RuSnPb$_{7}$ [No. 174] / GGA-PBEsol / density of states within about 0.4 eV of the Fermi level: 0.540 states/eV per atom / shear modulus (Hill average): 13.29 GPa / Young's modulus (Hill average): 36.68 GPa / highest zone-centre vibration of the computed cell: 141.2 cm⁻¹ / Poisson's ratio (Hill average): 0.380 / longitudinal speed of sound in a polycrystal: 2.458 km/s
ordered Hf$_{0.25}$Zr$_{0.25}$Ti$_{1.5}$Ge [No. 38] / GGA-PBEsol (remark: doubtful: it relaxed to a cell whose proportions differ from the given one's by over 8%) / calculated band gap: 0.00 eV
Mn5FeNi4 [P4/m], neutral Mn-on-Ni antisite, 30-atom cell / GGA-PBEsol (remark: doubtful) / density of states within about 0.4 eV of the Fermi level: 0.991 states/eV per atom / spin polarisation near the Fermi level: -5.09 % / net spin moment of the cell: 58.4 μB / largest spin moment on one atom: 3.416 μB
FrAsSe$_{3}$ [No. 4], point defect Se$_{As}^{0}$, pure-element reservoirs, 30-atom supercell / HSE (remark: doubtful: it includes the strain energy of another functional's geometry) / formation energy: 1.19 eV
double perovskite Sc$_{2}$MnNiO$_{6}$ / PBEsol+DMFT (remark: not the ground state) / largest lasting moment of a d shell in the paramagnet: 2.931 μB / largest instantaneous moment of a d shell: 3.121 μB
RhPdAs, (100) film, about 8 Å thick (on the ordered crystal's own axes), with Co for the outermost Rh / GGA-PBEsol / mean distance to the nearest neighbour: 2.367 Å / height between the outermost atoms: 5.925 Å / distance from a replaced site to the nearest atom of the rest of the film: 2.290 Å
Ca$_{2}$Pt$_{3}$AlGe$_{4}$ [No. 115], point defect Ge$_{i}^{0}$, pure-element reservoirs, 30-atom supercell / r²SCAN / formation energy: 2.73 eV
ordered VW$_{0.5}$Mo$_{0.5}$S$_{4}$ [No. 187], point defect Li$_{i}^{0}$, 36-atom simulation cell / HSE03 / net spin moment of the cell: 5.028 μB / largest spin moment on one atom: 1.173 μB